First-principles data

[hybrid DFT (HSE06)] V2MoSi (Ama2), (110) surface, 3.8 Å film: calculated bandgap energy = 0.00 eV
[DFT (r2SCAN)] Sc6Zn5Sn (Cmmm), (010) surface, 21.3 Å film: calculated bandgap energy = 0.00 eV
[PBEsol+D3(BJ)] KBS2 (R-3c), (10-11) surface, 10.7 Å film: calculated bandgap energy = 2.39 eV
[DFT (r2SCAN)] RbNaZnS2 (C2/c): calculated bandgap energy = 2.94 eV
[HSE12] tetragonal YMn2Si2(100) (No. 139), 7.7 Å thick film: calculated bandgap energy = 0.00 eV
[hybrid DFT (HSE06)] Pb3Sn2Se5 (R-3m), (11-20) surface, 4.3 Å film: calculated bandgap energy = 1.86 eV
[hybrid DFT (HSE06)] tetragonal Ca3Mg2Ag(110) (No. 123), 5.2 Å thick film: calculated bandgap energy = 0.00 eV
[DFT-PBEsol] rhombohedral Sc4PdCu2Ga (No. 166): calculated bandgap energy = 0.00 eV
[DFT (r2SCAN)] orthorhombic GeS2(010) (No. 43), 20.7 Å thick film: calculated bandgap energy = 2.01 eV [measured: bulk GeS2 (phase not stated): band gap 3.4 eV]
[hybrid DFT (HSE06)] tetragonal HfCo2B2(100) (No. 139), 5.1 Å thick film: calculated bandgap energy = 0.00 eV
[hybrid DFT (HSE06)] CdHg3S2Te2 (R3m), (11-20) surface, 8.7 Å film: calculated bandgap energy = 1.61 eV
[HSE06+D3(BJ)] Mo3S2Se4 (Cm): calculated bandgap energy = 1.37 eV
[HISS+SOC] Sr2Ca2SbBiO (I4mm), (100) surface, 9.5 Å film: calculated bandgap energy = 0.29 eV
[hybrid DFT (HSE06)] rhombohedral Au3Al2(10-11) (No. 166), 10.5 Å thick film: calculated bandgap energy = 0.00 eV
[HISS] monoclinic PbSnSTe(010) (No. 8), 8.6 Å thick film: calculated bandgap energy = 1.42 eV
[DFT-PBEsol] monoclinic Mg3S2Se (No. 9): calculated bandgap energy = 2.93 eV
[DFT-PBEsol] cubic CaF2 (No. 225): calculated bandgap energy = 7.21 eV [measured: band gap 12.2 eV (fluorite, low temperature)]
[OFR2] monoclinic Ba2Hf3O8 (No. 12): calculated bandgap energy = 4.25 eV
[hybrid DFT (HSE06)] monoclinic ordered Hf0.2Ti0.8C(100) (No. 12), 8.9 Å thick film: calculated bandgap energy = 0.00 eV
[PBEsol+DMFT] tetragonal Mn4CoAl5 (No. 123): calculated bandgap energy = 0.00 eV
[PBEsol+DMFT] NiC4N2H8O4 (C2/m), sheet, 1 layer: calculated bandgap energy = 2.58 eV
[hybrid DFT (HSE06)] tetragonal Ta5W4Pd (No. 123): calculated bandgap energy = 0.00 eV
[DD-PBE0] monoclinic ordered Al0.75Ga0.25SI (No. 8): calculated bandgap energy = 2.76 eV
[DFT (r2SCAN)] rhombohedral Ti3Rh4Au (No. 166): calculated bandgap energy = 0.00 eV
[hybrid DFT (HSE06)] monoclinic Se4TeO (No. 5): calculated bandgap energy = 1.20 eV
[r2SCAN+SOC] Cu8Sb (I4/mmm), (110) surface, 11.0 Å film: calculated bandgap energy = 0.00 eV
[rVV10] TaTe5 (Cmcm): calculated bandgap energy = 0.00 eV
[hybrid DFT (HSE06)] tetragonal Ga2S3 (No. 109): calculated bandgap energy = 3.76 eV [measured: Ga2S3 (Cc): band gap 3.2 eV]
[DFT-PBEsol] orthorhombic IrGa2O6 (No. 58): calculated bandgap energy = 0.00 eV
[HSE12s] Ca2LaAu2, (101) slab, about 8 Å thick, orientation given in the ordered crystal's axes, with magnesium in place of the outermost calcium: calculated bandgap energy = 0.00 eV
[hybrid DFT (HSE06)] tetragonal TiVC(100) (No. 119), 4.1 Å thick film: calculated bandgap energy = 0.17 eV
[hybrid DFT (HSE06)] tetragonal Ni4Zn3Ge(100) (No. 139), 5.7 Å thick film: calculated bandgap energy = 0.00 eV